Computed values

r2SCAN+rVV10 gives a free-standing (010) film of 6 cation layers cut from polar orthorhombic (Pca21) Hf0.5Zr0.5O2 (polar axis c, Hf and Zr in alternate planes, 2×1 cell, bare, doped with 1 Si for Hf per 53 Å² cell, dopants in the outermost cation layer) (remark: this method missed its lab check) a Si segregation energy relative to the slab centre (negative if favourable) of -1.041 eV per Si.
PBEsol on r2SCAN+rVV10 geometries gives an antipolar Pbca HfO₂ (001) slab in vacuum (6 cation layers) (indexed on a 10.0 × 5.2 × 5.0 Å cell, bare, doped with 1 Si for Hf per 52 Å² cell, dopants in the second cation layer) (remark: the same calculation in r2SCAN+rVV10 missed its lab check; includes a lasting rearrangement of the host) a Si segregation energy relative to the slab centre (negative if favourable) of -1.541 eV per Si.